We ran hybrid DFT (HSE06) on monoclinic VPt2Se3Te3 (Cm) and found that its computed band-gap energy is 0.00 eV.